Simulation summary

Q: What does DD-PBE0 on HSE06 geometries give for the Sn–W complex (SnHf–WHf) in monoclinic hafnium oxide (P21/c) (charge 0, spin 1, about C1 symmetry, nucleus: Hf with 7 O at 2.05 to 2.24 Å, 3.56 Å from the atom with the most spin, mean of 2 alike)?
A: The Voronoi atomic spin population ρ is 0.003 electrons.